Simulation summary

Formula	Space group	Method	Enthalpy of formation [eV atom⁻¹]
Mg₂SeF₂	I4₁/amd, #141	DFT-HSE06	-2.7
Ca7MgV4O12	P3m1	DFT-HSE06	-2.8
GaCsSe₃	P2₁/c, #14	r²SCAN+rVV10	-0.9
Mo2SbAs3Te4	P3m1	HSE06+D3	-0.1
TiAlO₃	Cc, #9	r²SCAN+U	-3.2
ordered HfGe₀.₅Si₁.₅	Amm2, #38	DFT-r2SCAN	-0.5
NiTaB	Cmcm, #63	DFT-r2SCAN	-0.6
Ga₈HgIr₉	P4/nmm, #129	DFT-r2SCAN	-0.3
Sr4Ca6(O2)(PO4)6	P-3	DFT-r2SCAN	-3.1
Bi₃GeVMoO₁₂	P2, #3	DFT-r2SCAN	-1.9
CdPbBaF₆	P3m1, #156	r²SCAN+U	-3.1
V₉HfO₂₅	P1̄, #2	r²SCAN+U	-2.4